* a-SiO2 (4.1 OH/nm²), reaction O-H* + MoO2Cl2 → O-MoO2Cl* + HCl at a full inhibitor layer of hexamethyldisilazane (bound by SiMe3(NHSiMe3) + H* → SiC3H9* + SiC3H11N; 2.8 per nm²), cell footprint 1.45 nm²: r2SCAN+rVV10 (remark: one patch of a glass that a learned potential made; the slab has a lower form) Bader partial charge on the reacting O atom in the transition-state structure -1.40 e, Bader partial charge on the reacting H atom in the transition-state structure 0.52 e, Bader partial charge on the reacting Mo atom in the transition-state structure 2.54 e, Bader partial charge on the reacting Cl atom in the transition-state structure -0.58 e
* hydroxylated α-Al2O3(0001), with 15.3 bridging OH per nm², reaction O-H* + O-AlMe(OiPr)* → (O)2Al(OiPr)* + CH4 (later ligand exchange; following O-H* + AlMe2(OiPr) → O-AlMe(OiPr)* + CH4; the grafted Al is bonded to one O and one OH of the surface), 1.37 nm² cell: r2SCAN+rVV10 q_Bader of the reacting O atom at the TS -1.59 e, q_Bader of the reacting H atom at the TS 0.45 e, q_Bader of the reacting Al atom at the TS 2.57 e, q_Bader of the reacting C atom at the TS -0.58 e
* amorphous HfO2 with 6.7 OH per nm², carrying the product of O-H* + RuCp2 → O-Ru(C5H5)* + CpH, reaction Ru(C5H5)* + H2 → RuH(C5H5)* + H* (with that H on an atom that held the fragment), cell footprint 1.19 nm²: r2SCAN+rVV10 (remark: one patch of a glass that a learned potential made) Bader partial charge on the reacting O atom in the transition-state structure -1.29 e, Bader partial charge on the reacting Ru atom in the transition-state structure 0.76 e